Computed values

Task: estimate the PBEsol+DMFT result for Ta5Ru (Cmmm).
Answer: max. long-lived d moment (PM state) 0.066 μB, maximum equal-time d-shell moment 1.514 μB and effective mass enhancement 1.013

Q: What does PBEsol+DMFT give for SiMnSe4 (C2/m) (constrained to the TiMnSe4 lattice)?
A: The max. long-lived d moment (PM state) is 3.127 μB and the maximum equal-time d-shell moment is 3.364 μB.

Task: estimate the PBEsol+DMFT result for Ru2NiAl3 (P4/mmm).
Answer: max. long-lived d moment (PM state) 0.101 μB, maximum equal-time d-shell moment 1.370 μB and effective mass enhancement 1.170

Task: estimate the PBEsol+DMFT result for CrTa4NbC6 (P2/m).
Answer: max. long-lived d moment (PM state) 1.545 μB and maximum equal-time d-shell moment 2.368 μB

Q: What does PBEsol+DMFT give for CrCo2Ge (P4/mmm) (biaxial ε_∥ = +0.8%, (110) plane)?
A: The max. long-lived d moment (PM state) is 2.952 μB and the maximum equal-time d-shell moment is 3.324 μB.

Q: What does PBEsol+DMFT give for Ta7V (Pmmm) (biaxial ε_∥ = -1.6%, (100) plane)?
A: The max. long-lived d moment (PM state) is 0.601 μB, the maximum equal-time d-shell moment is 1.945 μB and the effective mass enhancement is 1.123.

Q: What does PBEsol+DMFT give for Fe5In (Cmmm)?
A: The max. long-lived d moment (PM state) is 2.224 μB and the maximum equal-time d-shell moment is 2.558 μB.

Task: estimate the PBEsol+DMFT result for Cr2Ni3Ir3 (Fmmm).
Answer: max. long-lived d moment (PM state) 1.593 μB, maximum equal-time d-shell moment 2.549 μB and effective mass enhancement 2.264

Task: estimate the PBEsol+DMFT result for Zr4VMo5Ir2 (Amm2) (strained +1.2% in shear between [100] and [001]).
Answer: max. long-lived d moment (PM state) 0.211 μB, maximum equal-time d-shell moment 1.871 μB and effective mass enhancement 1.083

Task: estimate the PBEsol+DMFT result for NbW2Al (P4/mmm) (P4/mmm-type order, 33% pairs of dissimilar atoms).
Answer: max. long-lived d moment (PM state) 0.026 μB, maximum equal-time d-shell moment 1.686 μB and effective mass enhancement 1.023

Task: estimate the PBEsol+DMFT result for Ru3Ge4 (R-3m).
Answer: max. long-lived d moment (PM state) 0.126 μB, maximum equal-time d-shell moment 1.467 μB and effective mass enhancement 1.147

Task: estimate the PBEsol+DMFT result for GeTiSe3 (R-3) (P = 3 GPa).
Answer: max. long-lived d moment (PM state) 0.378 μB, maximum equal-time d-shell moment 1.554 μB and effective mass enhancement 1.405

Q: What does PBEsol+DMFT give for CoNi5 (Cmmm)?
A: The max. long-lived d moment (PM state) is 1.325 μB, the maximum equal-time d-shell moment is 1.765 μB and the effective mass enhancement is 2.569.

Q: What does PBEsol+DMFT give for Fe2Ni9Ge (P4/mmm)?
A: The max. long-lived d moment (PM state) is 2.572 μB and the maximum equal-time d-shell moment is 2.783 μB.

Q: What does PBEsol+DMFT give for HMnOBr (Cmc2_1)?
A: The max. long-lived d moment (PM state) is 4.875 μB and the maximum equal-time d-shell moment is 4.887 μB.

Task: estimate the PBEsol+DMFT result for Mn2N (Pnnm) (+2% biaxial strain in (001), no Poisson relaxation).
Answer: max. long-lived d moment (PM state) 3.153 μB and maximum equal-time d-shell moment 3.457 μB

Task: estimate the PBEsol+DMFT result for Hf5TaVC3 (P3m1).
Answer: max. long-lived d moment (PM state) 1.637 μB, maximum equal-time d-shell moment 2.438 μB and effective mass enhancement 1.886

Q: What does PBEsol+DMFT give for FeAlPb (I4mm)?
A: The max. long-lived d moment (PM state) is 1.567 μB, the maximum equal-time d-shell moment is 2.167 μB and the effective mass enhancement is 3.579.

Task: estimate the PBEsol+DMFT result for CoAgInSb (Pmn2_1).
Answer: max. long-lived d moment (PM state) 0.214 μB, maximum equal-time d-shell moment 1.365 μB and effective mass enhancement 1.375

Task: estimate the PBEsol+DMFT result for Ti4Te5S3 (Cm) (constrained to the Hf4Te5S3 lattice).
Answer: max. long-lived d moment (PM state) 0.074 μB, maximum equal-time d-shell moment 1.501 μB and effective mass enhancement 1.144

Task: estimate the PBEsol+DMFT result for Cu4Se3 (I4_1/amd).
Answer: max. long-lived d moment (PM state) 0.017 μB, maximum equal-time d-shell moment 0.320 μB and effective mass enhancement 1.002

Task: estimate the PBEsol+DMFT result for NiAs-type CrS (P63/mmc) (on the lattice of NbS).
Answer: max. long-lived d moment (PM state) 3.680 μB and maximum equal-time d-shell moment 3.862 μB

Task: estimate the PBEsol+DMFT result for V3InN (Cmcm).
Answer: max. long-lived d moment (PM state) 0.271 μB, maximum equal-time d-shell moment 1.885 μB and effective mass enhancement 1.384

Task: estimate the PBEsol+DMFT result for FeCoPtMn5 (Pmm2) (constrained to the FeCoPtNi5 lattice).
Answer: max. long-lived d moment (PM state) 1.989 μB, maximum equal-time d-shell moment 2.733 μB and effective mass enhancement 2.772

Q: What does PBEsol+DMFT give for Fe2Pt3Pd2 (C2/m)?
A: The max. long-lived d moment (PM state) is 2.743 μB and the maximum equal-time d-shell moment is 2.920 μB.

Task: estimate the PBEsol+DMFT result for Nb2SSeTe2 (P3m1) (P3m1-type order, 31% pairs of dissimilar atoms).
Answer: max. long-lived d moment (PM state) 0.307 μB, maximum equal-time d-shell moment 1.736 μB and effective mass enhancement 1.189

Q: What does PBEsol+DMFT give for TiCr2 (Fd-3m) (+1.2% uniaxial strain along [111])?
A: The max. long-lived d moment (PM state) is 0.130 μB, the maximum equal-time d-shell moment is 2.005 μB and the effective mass enhancement is 1.226.

Q: What does PBEsol+DMFT give for W2TiSe6 (P-6m2)?
A: The max. long-lived d moment (PM state) is 0.050 μB, the maximum equal-time d-shell moment is 1.490 μB and the effective mass enhancement is 1.071.

Task: estimate the PBEsol+DMFT result for Fe3B (Pnma).
Answer: max. long-lived d moment (PM state) 1.250 μB, maximum equal-time d-shell moment 2.103 μB and effective mass enhancement 2.364

Task: estimate the PBEsol+DMFT result for Ti4Ru (R-3m).
Answer: max. long-lived d moment (PM state) 0.160 μB, maximum equal-time d-shell moment 1.667 μB and effective mass enhancement 1.183

Q: What does PBEsol+DMFT give for LuCo (Cmcm)?
A: The max. long-lived d moment (PM state) is 0.148 μB, the maximum equal-time d-shell moment is 1.318 μB and the effective mass enhancement is 1.330.

Task: estimate the PBEsol+DMFT result for La3LuCo4Sn2 (Amm2) (P = 4.5 GPa).
Answer: max. long-lived d moment (PM state) 0.391 μB, maximum equal-time d-shell moment 1.457 μB and effective mass enhancement 1.546